Simulation summary

PdSnTh in Pnma, #62 by DFT (r2SCAN) => theoretical density 10.67 g/cm^3, E_coh per atom 5.29 eV/atom, DOS at the Fermi level 0.439 per eV per atom
C4NTi5 in R-3m, #166, (10-110) face by DFT (r2SCAN) (remark: on (1 0 −1 10), next to C and Ti) => Ea(N2* dissociation, r2SCAN) 2.17 eV, kinetic barrier to dissociative adsorption of N2 gas with the r2SCAN meta-GGA 1.90 eV, r²SCAN co-adsorption energy of adjacent N2 fragments -0.25 eV, ETS for N2 dissociation in r2SCAN 1.900 eV
HfTe4 in P21/m, #11 by hybrid DFT (HSE06) => calculated E_gap 0.61 eV
Se4SnTe8Zn11 in P1, #1 by r2SCAN+rVV10 => K0 47 GPa
Co3SiW2 Laves phase by DFT (PBEsol) => K0 314 GPa
Ba3GaO13Rb2Ta3 in Cmcm, #63 by r2SCAN+rVV10 => total magnetic moment per atom 0.00 Bohr magnetons per atom
As8BaLa9SSe in R3m, #160 by r2SCAN+rVV10 => theoretical density 5.89 g/cm^3, energy relative to competing phases 14 meV/atom, E_coh per atom 5.48 eV/atom, DOS at the Fermi level 0.15 per eV per atom
B8Hg2Sc5 in Immm, #71 by DFT (r2SCAN) => volume per atom 12.1 Å^3/atom